r²SCAN+D3(BJ)-ATM gives NbMoC2 (No. 174) a relative energy vs. P-62m ordering of 0.588 meV per atom.